Computed values

* Be2NiTm [Cmcm]: DFT-PBE (remark: 4f moments left out) net magnetic moment μ 0.00 μB per atom
* BaUO4 [R-3m]: DFT (r2SCAN) net magnetic moment μ 0.00 μB per atom
* In3Mg2 [P4/m]: DFT (r2SCAN) net magnetic moment μ 0.00 μB per atom
* GaLuZn [P63mc]: DFT (r2SCAN) net magnetic moment μ 0.00 μB per atom
* Li2Mn3CuAs3 [Pmmn]: DFT (r2SCAN) net magnetic moment μ 0.00 μB per atom
* ScFe4Al8 [I4/mmm]: DFT (r2SCAN) net magnetic moment μ 0.51 μB per atom
* Bi2Ca2Zn [Pmmn]: DFT (r2SCAN) net magnetic moment μ 0.00 μB per atom
* Mo2C [P-3m1]: DFT (r2SCAN) net magnetic moment μ 0.00 μB per atom
* B6GdNb2 [P63/mmc]: DFT (r2SCAN) net magnetic moment μ 0.78 μB per atom
* Br6Cs2V [I4/mmm]: r2SCAN+U (remark: the magnetic order is undecided) net magnetic moment μ 0.11 μB per atom
* Cl6K2Mo [I4/mmm]: r2SCAN+rVV10 net magnetic moment μ 0.00 μB per atom
* NaV2HSe2 [Amm2]: r2SCAN+rVV10 net magnetic moment μ 0.00 μB per atom
* Cu2Li7Si [Imma]: DFT (r2SCAN) net magnetic moment μ 0.00 μB per atom
* CaKP [F-43m]: DFT (r2SCAN) net magnetic moment μ 0.00 μB per atom
* Ag3Se2Tl [C2/m]: DFT-PBE net magnetic moment μ 0.00 μB per atom
* AlH5K2 [P4/mmm]: hybrid DFT (HSE06) net magnetic moment μ 0.00 μB per atom
* O6SrUV2 [Pmn21]: DFT (r2SCAN) net magnetic moment μ 0.00 μB per atom
* Ag2FeKO8V2 [P-3m1]: r2SCAN+rVV10 net magnetic moment μ 0.00 μB per atom
* Pa4Ge9Si3 [P4/mmm]: DFT (r2SCAN) net magnetic moment μ 0.00 μB per atom
* RhTl [P63/mmc]: DFT (r2SCAN) net magnetic moment μ 0.24 μB per atom
* F6LiRh [R-3]: DFT-PBE net magnetic moment μ 0.25 μB per atom
* GeLi2S3 [Cmc21]: r2SCAN+rVV10 net magnetic moment μ 0.00 μB per atom
* HSc2 [P-6m2]: DFT-PBE net magnetic moment μ 0.00 μB per atom
* Br6Cs2NaY double perovskite: hybrid DFT (HSE06) net magnetic moment μ 0.00 μB per atom
* Na4Se4Sn [P-42m]: r2SCAN+rVV10 net magnetic moment μ 0.00 μB per atom
* BW3 [Pnma]: DFT-PBE net magnetic moment μ 0.00 μB per atom
* Br2InRe3Se4 [P-1]: r2SCAN+rVV10 net magnetic moment μ 0.00 μB per atom
* ordered NaBr0.25Cl0.75 [Pm-3m]: r2SCAN0 net magnetic moment μ 0.00 μB per atom
* AlHSiSr [P-3m1]: r2SCANh net magnetic moment μ 0.00 μB per atom
* Eu2F3I [P-3m1]: DFT (r2SCAN) net magnetic moment μ 2.33 μB per atom
* Cl2Cr [I41/amd]: r2SCAN+U net magnetic moment μ 0.00 μB per atom
* CsF3Ni [Pm-3m]: r2SCAN+U net magnetic moment μ 0.00 μB per atom; vs measured: CsF3Ni (phase not stated): saturation moment per atom 0.12 μB (4.2 K, not the form ordering near 2.7 K)